Calculated properties

outward H diffusion at Nb(110), θ_H = 1.6 nm⁻², IS: lowest subsurface minimum at depth ≤ 2.15 Å, FS: lowest on-surface minimum, tunneling factor omitted by rev-vdW-DF2 + harmonic transition-state theory => log10 k (k in s⁻¹) at 200 °C 11.3, log10 k (k in s⁻¹) at 300 °C 11.7, log10 k (k in s⁻¹) at 400 °C 11.9